DFT results

[r²SCAN] Cu4V3SbO8 [C2/m]: maximum local spin moment = 1.910 μ_B